{"formula": "C dangling bond (backed by three Si) near the interface of nitrided SiO2 on 4H-SiC(11-20)", "case": "0.8 Å from interface 1, 4H-SiC side", "xc": "TASK", "remark": "one site in one model; the same calculation in HSE06 failed its lab check", "(0/-1) charge transition level above the VBM of 4H-SiC [eV]": 1.20}